[r2SCAN+SOC] Zr3Pd5AuAl3 (Imm2) (remark: doubtful: it includes the strain energy of another functional's geometry): mixing energy relative to ZrAu2Al and ZrPd2Al in the Fm-3m structure = -2.347 meV per atom